| crystal | case | theory | remark | result |
|---|---|---|---|---|
| GeO2 film on the Ge(001) substrate | Ge atom (bonded to 1 H at 1.62 Å and 3 Ge at 2.44 Å; bonded to the added H; 3.9 Å into the Ge from the interface) at interstitial H (charge -1; 5.0 Å into the Ge from the interface) in a stack | r²SCAN ΔSCF on HSE06 geometries | atoms' shifts narrowly missed their lab check; one small model of the interface | ΔE_B(Ge 2p) referenced to the mean E_B inside the Ge without the defect -0.43 eV |
| germanium | Bi at a substitutional site neighboring a F interstitial (Bi_Ge–F_i), at the measured lattice, charge 0, atom: Ge with 1 F at 1.94 Å, 3 Ge at 2.45 Å and 1 Bi at 2.80 Å, 1.9 Å from the defect | r²SCAN ΔSCF | such values missed their lab check; one k-point can split like atoms by about 0.3 eV | Ge 2p core-electron binding energy shift (ΔCEBE) relative to the pristine lattice 0.23 eV; Ge 2p BE shift due to initial-state effects, relative to the perfect lattice 0.10 eV; final-state term of the Ge 2p CLS (referenced to the defect-free bulk) 0.13 eV |